DFT results

monoclinic HfO$_{2}$ (P2$_{1}$/c), Ta-In pair (Ta$_{\mathrm{Hf}}$–In$_{\mathrm{Hf}}$), charge +1, spin 1/2, about C1 symmetry, nucleus: O with 3 Hf at 2.03 to 2.16 Å, 2.74 Å from the atom with the most spin
functional: DD-PBE0 on HSE06 geometries
isotropic part of the ¹⁷O hyperfine tensor: -9.23 MHz
anisotropic ¹⁷O hyperfine coupling constant b (A∥ = a + 2b): -11.3 MHz
nuclear quadrupole coupling constant of ¹⁷O: -1.40 MHz
spin density integrated over the atom's Voronoi cell: 0.065 electrons

α-cristobalite SiO2(101) with 4.9 single silanols per nm², gain peak (mostly the O-H stretch of hydrogen-bonded OH bonded to Si) in the infrared difference spectrum (after less before, reacting groups only, field normal to the surface, 20 cm-1 line width) of the step O-HfI3* + NH3 → O-HfI2(NH2)* + HI (earlier: HfI4 binds at O-H and loses I as HI), 1.6 nm² cell
functional: r2SCAN+rVV10
remark: such values missed their lab check in r2SCAN+rVV10; the product may have lower forms
ω$_{harm}$: 3145 cm-1